Calculated properties

| Crystal | Space group | System | Theory | Remark | Result |
|---|---|---|---|---|---|
| CdCoF6K | Imma | - | PBE+U | - | calculated gap between filled and empty bands at the mesh's k-points, which can be wider than the band gap (0 if under 0.1 eV) 1.98 eV |
| AlIn3N2Sb2 | Pmm2 | - | SCAN | doubtful: it includes the strain energy of another functional's geometry | formation energy 0.00 eV/atom |
| Al2Cd2F2GeO8Si | C2 | uniaxially strained by -0.8% along [010] | HSE06 hybrid DFT | - | calculated band gap 4.47 eV |
| Hg2Zn3Te5 | I-4m2 | - | DFT (PBEsol) | - | volume 30.6 Å³/atom |